Simulation summary

Task: estimate the r2SCAN+rVV10 with HSE06 band edges result for the tungsten carbide (10-10)/beryllium aluminate (100) interface (remark: this method failed a lab check: a barrier's change between two metals on one substrate).
Answer: electron Schottky barrier 5.52 eV and hole Schottky barrier 2.89 eV

Task: estimate the r2SCAN+rVV10 with HSE06 band edges result for Bi2Al4O9(100)/germanium(110).
Answer: VBO (Bi2Al4O9 relative to Ge) -2.80 eV and CBO (Bi2Al4O9 relative to Ge) 0.388 eV

Task: estimate the r2SCAN+rVV10 result for Cmcm ZrGe2(021) on R-3m Sb2Te3(0001) (remark: this method failed a lab check: work of separation).
Answer: ideal work of separation (W_sep) 0.451 J m⁻²

Q: What does r2SCAN+rVV10 with HSE06 band edges give for the niobium disulfide–ML molybdenum ditelluride interface (remark: this method failed a lab check: a barrier's change between two contacts, against spectra)?
A: The electron Schottky barrier is 1.40 eV and the hole Schottky barrier is -0.0225 eV.

Task: estimate the r2SCAN result for a film of Sb3Sc on hafnium oxide (remark: a learned potential made the glass; this method failed a lab check: effective work function on HfO₂).
Answer: effective work function 3.72 eV

Task: estimate the r2SCAN+rVV10 result for Fm-3m Pd(111) on Pmc21 AlInN2(010) [wurtzite (10-10)], fit 2 (remark: this method failed a lab check: work of separation).
Answer: ideal work of separation (W_sep) 2.70 J m⁻²

Task: estimate the r2SCAN+rVV10 with HSE06 band edges result for the titanium dioxide (001) (brookite structure)/tantalum(110) interface.
Answer: electron Schottky barrier 0.406 eV

Q: What does r2SCAN+rVV10 with HSE06 band edges give for Zr3GeO8(101)/SiGe(110)?
A: The VBO (Zr3GeO8 relative to SiGe) is -4.13 eV and the CBO (Zr3GeO8 relative to SiGe) is 0.574 eV.

Q: What does r2SCAN give for a (010) slab of Y3TaN4 (Cmmm)?
A: The E_surf is 1.3 J m⁻².

Task: estimate the r2SCAN+rVV10 result for a zinc selenide (110)/antimony trisulfide (100) stack.
Answer: ideal work of separation (W_sep) 0.254 J m⁻², shortest interfacial contact distance 2.53 angstrom and interface dipole barrier 0.950 eV

Q: What does r2SCAN+rVV10 give for the titanium(10-11)–ML gallium telluride interface (remark: the sheet didn't stay whole)?
A: The unrelaxed W_sep is 2.60 J m⁻², the interfacial separation d_int is 2.19 angstrom, the contact work function is 3.94 eV and the sheet-induced vacuum level shift is 0.560 eV.

Q: What does r2SCAN+rVV10 give for a calcium magnesium nitride (0001)/titanium dioxide (100) (P42/mnm) stack?
A: The ideal work of separation (W_sep) is 1.00 J m⁻², the shortest interfacial contact distance is 2.03 angstrom and the interface dipole barrier is -1.93 eV.

Q: What does r2SCAN+rVV10 with HSE06 band edges give for the titanium aluminide (110)/BaMg2Sb2(0001) interface (remark: this method failed a lab check: a barrier's change between two metals on one substrate)?
A: The electron Schottky barrier is 0.362 eV and the hole Schottky barrier is 0.804 eV.

Task: estimate the r2SCAN+rVV10 result for the germanium dioxide (100) (rutile structure)/platinum(001) interface (remark: this method failed a lab check: a work of adhesion's change between two substrates).
Answer: separation work 0.600 J m⁻², adhesion work (no more than twice the surface energy of the metal) 0.596 J m⁻² and wetting angle 140 degrees

Task: estimate the r2SCAN+rVV10 with HSE06 band edges result for the Ca-ended calcium stannate (010) (orthorhombic perovskite type)/platinum(001) interface.
Answer: electron Schottky barrier 1.31 eV

Task: estimate the r2SCAN+rVV10 result for an aluminum(100)/niobium dioxide (101) stack, coincidence cell 2.
Answer: shortest interfacial contact distance 1.79 angstrom and interface dipole barrier 0.627 eV